DFT results

## excess hydrogen atom in a-Ta4N5, in one cell, at the most stable site, with nearby atoms Ta 1.89, Ta 1.89, Ta 2.02, N 2.12 Å away, without zero-point energy
PBEsol on rescaled r2SCAN geometries results
remark: not checked against measurements; a learned potential made the glass
solution energy at the most stable site (per atom, from H2 gas): -0.60 eV